Computed values

| Formula | Space group | Method | Remark | Result |
|---|---|---|---|---|
| PdRuO4 | P21/c | r²SCAN | - | pressure coefficient of the band gap dE_g/dP 19.3 meV/GPa; calculated band gap volume deformation potential -4.12 eV; calculated direct-gap volume deformation potential a_V -4.01 eV; d(log moment)/d(log volume) 1.45; bulk modulus 213 GPa |
| Cl1 Li3 Se3 Te1 | R3m, rhombohedral | r2SCAN+rVV10 | - | formation energy per atom -1.04 eV atom⁻¹ |
| Cs3 Se6 Tb1 Tm2 | C2/m, monoclinic | HSE06 | 4f levels left out | calculated energy gap 2.57 eV |
| MgPt6B3 | Cm | r²SCAN | - | principal component of the electric field gradient at the magnesium site 1.16 ×10²¹ V/m²; Mg quadrupolar asymmetry parameter η_Q 0.26; absolute value of eQV_zz/h at the magnesium nucleus 5.60 MHz; position of the highest-frequency peak in the magnesium NQR spectrum 1.66 MHz |